Simulation summary

BaHBrCl in Pm, #6, under biaxial strain of -1% in the (001) plane by HSE06 → calculated band gap 6.29 eV
In$_2$Ag$_2$Se$_3$Te in C2, #5 by r²SCAN → calculated band gap 0.42 eV
TlRb$_3$Cl$_4$ in I4/mmm, #139, under biaxial strain of +3% in the (100) plane by DD-RSH-CAM → calculated band gap 6.66 eV
HfZnN$_2$ in I$\bar{4}$2d, #122, under biaxial strain of +2.4% in the (001) plane by PBEsol → calculated band gap 2.10 eV
Ba2ZrGeO6 in P4/mmm, on the lattice of Ba2ZrSnO6 by B1WC → calculated band gap 2.56 eV
AgZnScY in F$\bar{4}$3m, #216 by vdW-DF3-opt1 → calculated band gap 0.00 eV
Zn$_4$MgS$_3$Te$_2$ in Cm, #8 by SCAN+rVV10 → calculated band gap 1.60 eV
ZnLiNaSeS in Cm, #8 by r²SCAN → calculated band gap 1.98 eV
AgPtLa$_2$ in P4/mmm, #123 by TM → calculated band gap 0.00 eV
silver aluminum sulfide in R$\bar{3}$m, #166, -3.6% strain along the [1$\bar{1}$00] axis, no transverse cell relaxation by HSE06 → calculated band gap 2.46 eV; vs observed: unstrained AgAlS2 (chalcopyrite, I-42d): band gap 3.13 eV
GeSn$_4$C in Cm, #8, under 4.5 GPa by PBEsol → calculated band gap 0.00 eV
Au$_2$ScYGe$_2$ in P3m1, #156, under biaxial strain of -0.8% in the (0001) plane by HSE06 → calculated band gap 0.00 eV
MnBeGeSiAs4 in I-4 by HISS → calculated band gap 0.95 eV
ScLiTe2 in R3m by B1WC → calculated band gap 1.54 eV
Ba3SrCaO5 in Cm by HSEsol+SOC → calculated band gap 3.48 eV
Al$_3$PAs$_2$ in P3m1, #156, (0001) in-plane biaxial strain of +2.4%, no out-of-plane cell relaxation by HSE06 → calculated band gap 2.12 eV
TaNb$_3$AsBi$_3$ in Pmm2, #25, -2.4% uniaxial deformation along [010] by r²SCAN → calculated band gap 0.00 eV
Ag$_3$FrS$_2$ in P$\bar{3}$m1, #164 by HSE06 → calculated band gap 3.04 eV
AlAu$_3$Pd$_4$ in I4/mmm, #139 by PBEsol → calculated band gap 0.00 eV
CdNiC2O6 in R-3 by r²SCAN+rVV10 → calculated band gap 3.00 eV
Tl2PbCl4 in C2/m by DD-RSH-CAM → calculated band gap 4.61 eV
AuBa$_2$As in R$\bar{3}$m, #166 by HSE06 → calculated band gap 1.11 eV
SrAuCuSi2 in I-4m2, +1.6% uniaxial strain along [001], other dimensions held by optB88-vdW → calculated band gap 0.00 eV
InZnScY in F$\bar{4}$3m, #216 by WC → calculated band gap 0.00 eV
MoTiSi$_2$ in Pmn2$_1$, #31 by PBEsol → calculated band gap 0.00 eV
LaMnFeSi2 in I-4m2 by PBEsol+SOC → calculated band gap 0.00 eV
Al$_6$SbAs$_5$ in Cm, #8 by r²SCAN0 → calculated band gap 1.37 eV
PbRhZrLi in F$\bar{4}$3m, #216 by HSE06 → calculated band gap 1.60 eV
Ge$_2$Si in P3m1, #156, under biaxial strain of -0.75% in the (0001) plane by HSE06 → calculated band gap 1.04 eV
ScBi$_2$O$_4$F in C2/m, #12 by rev-vdW-DF2 → calculated band gap 2.42 eV
pyrite-type GeN$_2$, under 10 GPa by DD-r²SCANH → calculated band gap 4.55 eV
boron monoselenide in P$\bar{3}$m1, #164 by PBEsol+D3(BJ) → calculated band gap 1.46 eV